First-principles data

Pb2SnSiCGe3 [Amm2, #38]; r2SCAN meta-GGA; formation energy 0.47 eV/atom
CoMnB4 [Pmm2, #25]; MACE-MPA-0 (machine-learned potential) (remark: doubtful: it relaxed to a cell whose proportions differ from the given one's by over 8%); formation energy -0.26 eV/atom
Ti2TaGe2Si4 [P2, #3]; optB88-vdW; formation energy -0.36 eV/atom
Mo2WNbS8 [P-6m2, #187]; optB88-vdW; formation energy -1.15 eV/atom
SnSSe [C2/m, #12], two-dimensional (2D) nanosheet, 1 layer thick; PBE+D3(BJ); formation energy -0.36 eV/atom
Ti8C5 [R-3m, #166]; SevenNet-l3i5 (machine-learned potential); formation energy -0.81 eV/atom
Ca3Ag3AsP2 [P-62c]; DFT (PBEsol); formation energy -0.81 eV/atom
WC-type NbN; DFT-LDA (remark: doubtful: it includes the strain energy of another functional's geometry); formation energy -1.78 eV/atom; vs experiment: NbN (ε, hexagonal, P63/mmc): formation enthalpy = -234 kJ/mol
VTiS4 [P2/m, #10], two-dimensional (2D) nanosheet, 1 layer thick; DFT-LDA (remark: doubtful: it includes the strain energy of another functional's geometry); formation energy -1.17 eV/atom
ZnCdMg2O4 [R3m, #160]; DFT (PBE); formation energy -1.91 eV/atom
Ga4AlAsP2Sb2 [Cm]; revPBE+D3(BJ) (remark: doubtful: it includes the strain energy of another functional's geometry); formation energy -0.20 eV/atom
BiSbTe3 [Cm, #8]; PBE+D3(BJ); formation energy -0.18 eV/atom
SnGeSi2O8 [C2, #5]; RPBE (remark: doubtful: it includes the strain energy of another functional's geometry); formation energy -1.85 eV/atom
TaAlO4 [Cmc2_1, #36]; r²SCAN+rVV10; formation energy -2.99 eV/atom
monoclinic MoTe2, two-dimensional (2D) nanosheet, 1 layer thick; PET-OMAD-S (machine-learned potential) (remark: doubtful: it includes the strain energy of another functional's geometry); formation energy -0.22 eV/atom
ordered Hf0.5Zr0.5As [P-6m2, #187]; MACE-MPA-0 (machine-learned potential); formation energy -1.07 eV/atom
D03 Co3Fe; DFT (PBEsol); formation energy 0.06 eV/atom
Al4WTi [Amm2, #38]; r²SCAN+SOC (remark: doubtful: it includes the strain energy of another functional's geometry); formation energy -0.23 eV/atom
InGa4As4Sb [R3m]; PBE+D3(BJ) (remark: doubtful: it includes the strain energy of another functional's geometry); formation energy -0.22 eV/atom
β-Lu2Si2O7; DFT (PBEsol) (remark: doubtful: it includes the strain energy of another functional's geometry); formation energy -3.22 eV/atom
RuNi3Si8 [Pm-3m, #221]; DFT (PBEsol); formation energy -0.47 eV/atom
Ir2CoMn3Ge6 [Cmmm, #65]; MACE-MPA-0 (machine-learned potential); formation energy -0.14 eV/atom
Ga5AlAs6 [Cm, #8]; r2SCAN meta-GGA (remark: doubtful: it includes the strain energy of another functional's geometry); formation energy -0.48 eV/atom
InGaAl2N4 [Pm]; MACE-MPA-0 (machine-learned potential); formation energy -0.78 eV/atom